Computed values

When the Si_{Hf}–Si_{Hf} center in hafnon (hafnium orthosilicate) is calculated with HSE06 hybrid DFT (remark: some electrons of Si_Hf–Si_Hf(-4) may be the host's own; Si_Hf–Si_Hf(-4) may not be converged; shallow levels aren't counted), the lowest stable charge state is -4 e.

When the tetragonal Ag1 Cu2 Se4 Ta1 (101) surface (P-42m) (a half layer of AgCuSe2 termination above Se) is calculated with r2SCAN+rVV10, the mean in-plane tensile surface stress is 0.0 N/m.